Computed values

Al(CH3CH(CH2)CH3)2(iPr-amd) adsorbed on Al-terminated NiAl(100) (iPr-amd: N,N'-diisopropylacetamidinate) was studied in rev-vdW-DF2, where its ΔE_ZPE upon adsorption equals -0.01 eV, its net Bader charge of the adsorbate equals -2.34 e, its adsorption-induced work function shift Δφ for a surface area of 1.49 nm² per adsorbate equals -0.78 eV and its highest harmonic vibrational frequency of the adsorbate equals 3058 cm^-1.
Within rev-vdW-DF2, CH3C(CH2)CH3 adsorbed on Al/Cu-terminated η2-CuAl(001) (axes b < c < a) is found to have a ΔE_ZPE upon adsorption of -0.01 eV, a net Bader charge of the adsorbate of -1.33 e, an adsorption-induced work function shift Δφ for a surface area of 1.23 nm² per adsorbate of 0.16 eV and a highest harmonic vibrational frequency of the adsorbate of 2961 cm^-1.